With PBEsol, we obtain for Cl at the coincidence interface of Cu(111) with Ru(0001) (one solute atom per 0.72 nm², matched at 13:12 surface cells, rotated by 16.1°, Ru strained by -2.7% and -2.7%) (remark: the same calculation in r2SCAN missed its lab check; an idealized interface, with no sites tried inside the Ru; the conductor would break within itself first) an effect of solute on work of separation, per solute atom, Rice-Wang (positive = cohesion-enhancing, negative = embrittling), Cu-side fracture surface carrying the solute of -3.12 eV.
With RPBE, we obtain for Re at the Σ5 (001) twist boundary in body-centred cubic Mo (Γ = 1/0.99 atoms/nm²) (remark: only its sign in r2SCAN was checked against measurements) a change in Griffith work of interfacial separation per solute atom (Rice-Wang, negative if embrittling), solute kept at the site where cleavage finds it of 0.40 eV.
With r2SCAN+rVV10, we obtain for interstitial F at the coincidence interface of Pnma NiSi(010) with two sheets of graphene (1 solute atom/1.13 nm², supercell matching 4:21 surface cells, rotation θ = 12.6°, ε(graphene) = 2.4%, 1%) (remark: the same calculation in r2SCAN missed its lab check; an idealized interface, with no sites tried inside the graphene) a Δ(2γ_int) per solute atom in the Rice-Wang model, solute on the NiSi fracture surface (negative = embrittling) of -0.26 eV and a segregation-induced change in W_sep per unit area (solute staying on the NiSi fracture surface) of -0.04 J/m2.
Calculations on P at the coincidence interface of Cu(111) with N-terminated WC-type TaN(0001) (one solute atom per 0.66 nm², matched at 4:3 surface cells, rotated by 30°, TaN strained by -0.6% and -0.6%) with r2SCAN (remark: this method missed its lab check; an idealized interface, with no sites tried inside the TaN; the fracture surfaces are metastable) yield a Δ(2γ_int) per solute atom in the Rice-Wang model, solute on the TaN fracture surface (negative = embrittling) of -1.00 eV and a segregation-induced change in W_sep per unit area (solute staying on the TaN fracture surface) of -0.24 J/m2.
Calculations on the Σ5 (310)[001] symmetric tilt coincidence-site-lattice boundary in CsCl-type NiAl with Ag occupying the Ni site (Γ = 1/0.78 atoms/nm²) with RPBE (remark: not checked against measurements) yield a ΔW_sep per solute atom (Rice-Wang), solute at the most stable site of either fracture surface, negative for embrittlement of -1.12 eV.
Calculations on Ru occupying Al sites at the (211) twin boundary of θ-CuAl2 (Γ = 1/0.74 atoms/nm²) with r2SCAN (remark: not checked against measurements) yield a ΔW_sep per solute atom (Rice-Wang), solute at the most stable site of either fracture surface, negative for embrittlement of 0.41 eV, a solute-induced change in work of separation, with the solute at its most stable site on either fracture surface of 0.09 J/m2 and a surface segregation energy from a substitutional site in bulk CuAl2, solute at its most stable site on either fracture surface (negative if bound) of -0.71 eV.
Calculations on H at the Mo(110)/TiN(111) coincidence interface with Ti-terminated TiN (1 solute per 0.98 nm², 14:13 surface unit cell match, twist angle 0.8°, TiN strain 0.2% and -2.7%) with RPBE (remark: the same calculation in r2SCAN missed its lab check; an idealized interface, with no sites tried inside the TiN) yield a Δ(2γ_int) per solute atom in the Rice-Wang model, solute on the TiN fracture surface (negative = embrittling) of -0.90 eV.
With PBEsol, we obtain for N at the Ru(0001)/β-Si3N4(0001) coincidence interface (1 solute per 1.58 nm², 25:3 surface unit cell match, twist angle 30°, Si3N4 strain 2.6% and 2.6%) (remark: the same calculation in r2SCAN missed its lab check; an idealized interface, with no sites tried inside the Si3N4; includes a transfer of charge that parted faces wouldn't have) a Δ(2γ_int) per solute atom in the Rice-Wang model, solute on the Si3N4 fracture surface (negative = embrittling) of 1.65 eV.